Simulation summary

r²SCAN predicts that amorphous Ni$_{66}$Si$_{8}$B$_{15}$P$_{11}$ alloy (at.%) (remark: a learned potential made the glass) has a specific heat capacity in the harmonic approximation at 100 K of 0.236 J/(g K), a specific heat capacity in the harmonic approximation at 150 K of 0.337 J/(g K), a specific heat capacity in the harmonic approximation at 200 K of 0.399 J/(g K), a specific heat capacity in the harmonic approximation at 250 K of 0.438 J/(g K), a specific heat capacity in the harmonic approximation at room temperature of 0.464 J/(g K) and a specific heat capacity in the harmonic approximation at 400 K of 0.494 J/(g K).
r²SCAN+rVV10 predicts that a-Ge$_{25}$Sb$_{16}$Se$_{59}$ (at.%) (remark: a learned potential made the glass; this method failed its lab check; its conductivities tend to be low) has an Allen–Feldman thermal conductivity κ$_{AF}$ at room temperature of 0.158 W/(m·K) and a heat diffusivity at room temperature of 0.118 mm²/s.
r²SCAN predicts that a-(Nb$_{2}$O$_{5}$)$_{0.342}$(ZnO)$_{0.349}$(TiO$_{2}$)$_{0.309}$ (remark: a learned potential made the glass) has a static dielectric constant of 22.994.
r²SCAN gives a-(TiO$_{2}$)$_{0.632}$(HfO$_{2}$)$_{0.332}$(Al$_{2}$O$_{3}$)$_{0.036}$ (remark: a learned potential made the glass) a static dielectric constant of 24.591.
HSE predicts that Pt at an interstitial site in a-O$_{66.67}$Hf$_{33.33}$ (remark: this method missed its lab check; a learned potential made the glass) has a σ[ε$_{vert}$(-1→0) − E$_{VBM}$] over sites of 0.56 eV.
r²SCAN+rVV10 gives a-In$_{2}$O$_{3}$–SnO$_{2}$–Ga$_{2}$O$_{3}$ (30.1 mol% In$_{2}$O$_{3}$, 52.9 mol% SnO$_{2}$, 16.9 mol% Ga$_{2}$O$_{3}$) (remark: a learned potential made the glass) a specific heat capacity in the harmonic approximation at 500 K of 0.452 J/(g K) and a specific heat capacity in the harmonic approximation at 600 K of 0.467 J/(g K).
r²SCAN+rVV10 gives a-Hf$_{0.69}$Sc$_{0.31}$O$_{1.27}$N$_{0.38}$ (remark: a learned potential made the glass) a Cahill-Pohl minimum thermal conductivity at room temperature of 0.96 W/(m·K), a high-temperature k$_{min}$ from the Cahill model of 1.1 W/(m·K), a longitudinal wave velocity of 5.08 km s⁻¹ and a transverse speed of sound of 2.67 km s⁻¹.
r²SCAN predicts that a-(SiO$_{2}$)$_{0.333}$(SnO$_{2}$)$_{0.333}$(In$_{2}$O$_{3}$)$_{0.149}$(ZnO)$_{0.184}$ (remark: a learned potential made the glass) has a static dielectric constant of 11.811.
a learned potential gives a-Ge$_{37}$Se$_{63}$ (at.%) a density of 4.204 g/cm^3, an atom density of 33.039 atoms/nm³ and an average coordination number of 2.739.
r²SCAN gives F at the O position in a-O$_{60}$Al$_{40}$ (mean over sites) (remark: the same calculation in HSE06 failed its lab check; a learned potential made the glass) an E(+1/0) - E$_{VBM}$ of 4.49 eV, an E(0/−1) - E$_{VBM}$ of 3.58 eV and an E(+1/−1) - E$_{VBM}$ of 4.03 eV.
r²SCAN+rVV10 gives a-(Ta$_{2}$O$_{5}$)$_{0.37}$(PbO)$_{0.342}$(ZrO$_{2}$)$_{0.288}$ (remark: a learned potential made the glass) a Cahill-Pohl minimum thermal conductivity at room temperature of 0.66 W/(m·K), a high-temperature k$_{min}$ from the Cahill model of 0.70 W/(m·K), a longitudinal wave velocity of 3.61 km s⁻¹ and a transverse speed of sound of 1.98 km s⁻¹.
r²SCAN+rVV10 gives amorphous Ge22Sb13S44Se21 (remark: a learned potential made the glass) a Born effective charge averaged over Ge atoms of 2.61 e, a Born effective charge averaged over S atoms of -1.50 e, a Born effective charge averaged over Sb atoms of 2.55 e and a Born effective charge averaged over Se atoms of -1.18 e.